Simulation summary

PET-OMat-S (machine-learned potential) predicts that CdHg$_3$ZnSe$_5$ (R3m) (remark: without LO-TO splitting) has a highest-frequency Γ mode without LO–TO splitting of 202 cm^-1.
DFT (PBEsol) gives Zn$_2$LaInSi (I4mm) (remark: without LO-TO splitting) a highest-frequency Γ mode without LO–TO splitting of 315 cm^-1.
optB88-vdW predicts that BaCaAg$_2$As$_2$ (P-3m1) (+2% (11-20) biaxial strain) (remark: doubtful: differences from other cells or methods may come from unequal k-meshes, smearings or other settings; without LO-TO splitting) has a highest-frequency Γ mode without LO–TO splitting of 187 cm^-1.
SevenNet-0 (machine-learned potential) gives MgTeO$_4$ (I-4) (remark: without LO-TO splitting) a highest-frequency Γ mode without LO–TO splitting of 815 cm^-1.